DFT results

## C24H22CuN4O8 (P-1)
r2SCAN+rVV10 results
electron effective mass mn* (density of states): 13 m0
NC (300 K): 1.2e+21 cm^-3
energy separation to the next conduction band of the same spin: 0.93 eV
opposite-spin CB edge relative to the overall CB minimum: 0.93 eV
valence-band density-of-states effective mass: 12 m0
effective density of states in the valence band at room temperature: 1e+21 cm^-3

## PdMo(NH3)4O4 (I4_1/amd)
r2SCAN+rVV10 results
electron effective mass mn* (density of states): 2.0 m0
NC (300 K): 7.3e+19 cm^-3
ΔE to next CB: 0.00 eV
valence-band density-of-states effective mass: 32 m0
effective density of states in the valence band at room temperature: 4.5e+21 cm^-3
splitting of the top two valence bands: 0.00 eV

## C6H16ClN (P31c)
r2SCAN+rVV10 results
electron effective mass mn* (density of states): 5.8 m0
NC (300 K): 3.5e+20 cm^-3
ΔE to next CB: 0.53 eV
mh*: 2.2 m0
valence-band density-of-states effective mass: 11 m0
effective density of states in the valence band at room temperature: 9.6e+20 cm^-3

## C8H19ClGaN (P-1)
r2SCAN+rVV10 results
electron effective mass mn* (density of states): 1.7 m0
NC (300 K): 5.7e+19 cm^-3
ΔE to next CB: 0.33 eV
mh*: 2.6 m0
valence-band density-of-states effective mass: 4.4 m0
effective density of states in the valence band at room temperature: 2.3e+20 cm^-3

## Ag2AlF5 (Immm)
r2SCAN meta-GGA results
electron effective mass mn* (density of states): 0.58 m0
NC (300 K): 1.1e+19 cm^-3
ΔE to next CB: 4.72 eV
mh*: 6.5 m0
valence-band density-of-states effective mass: 6.6 m0
effective density of states in the valence band at room temperature: 4.2e+20 cm^-3

## Pb3Si2B6O16 (P-1)
r2SCAN meta-GGA results
electron effective mass mn* (density of states): 1.1 m0
NC (300 K): 2.9e+19 cm^-3
ΔE to next CB: 0.81 eV
mh*: 3.9 m0
valence-band density-of-states effective mass: 5.5 m0
effective density of states in the valence band at room temperature: 3.3e+20 cm^-3

## RbBa4P3O (I4/mcm)
r2SCAN+rVV10 results
electron effective mass mn* (density of states): 4.7 m0
NC (300 K): 2.6e+20 cm^-3
ΔE to next CB: 0.00 eV
mh*: 0.78 m0
valence-band density-of-states effective mass: 1.3 m0
effective density of states in the valence band at room temperature: 3.6e+19 cm^-3

## CaCoOS (P6_3mc)
r2SCAN meta-GGA results
electron effective mass mn* (density of states): 5.8 m0
NC (300 K): 3.5e+20 cm^-3
energy separation to the next conduction band of the same spin: 0.00 eV
mh*: 6.1 m0
valence-band density-of-states effective mass: 9.6 m0
effective density of states in the valence band at room temperature: 7.5e+20 cm^-3